{"compound": "kotoite (magnesium orthoborate)", "system": "C-on-O substitution, on the 4g position, fractional coordinates 0.25, 0.68, 0", "method": "HSE06", "remark": "further charges may be stable", "(+4/+3) level relative to the valence band maximum [eV]": 2.16, "(+4/+3) level's depth below the conduction band minimum [eV]": 5.11, "(+3/+2) level relative to the valence band maximum [eV]": 2.18, "(+3/+2) level's depth below the conduction band minimum [eV]": 5.09, "(+2/+1) level relative to the valence band maximum [eV]": 2.28, "(+2/+1) level's depth below the conduction band minimum [eV]": 4.98}
{"compound": "AsCaSbSrZn", "space_group": "#36", "system": "(0 1 0) slab, top layer Sr, then As", "method": "r²SCAN+rVV10", "γ_surf [J/m²]": 0.97}
{"compound": "HfGeTe", "space_group": "P4/nmm", "method": "r²SCAN+rVV10", "E_exfol [meV Å⁻²]": 27.2, "E_exf per atom [meV atom⁻¹]": 63, "Fermi-level DOS of the isolated layer [per eV per atom]": 0.22, "single-layer work function Φ [eV]": 4.72, "monolayer thickness t (top to bottom atomic plane) [Å]": 6.95}
{"compound": "pyrite platinum diphosphide", "system": "P vacancy", "method": "r²SCAN with HSE06 band edges", "zero-phonon line (ZPL) for hole capture at q = -1 [eV]": 0.89, "lattice reorganization energy λ (h⁺ capture, initial q = -1) [eV]": 0.04, "luminescence band maximum for radiative capture of a hole by the defect with charge -1 [eV]": 0.85, "300 K emission peak width (FWHM) for capture of a VBM hole by the -1 charge state [eV]": 0.11}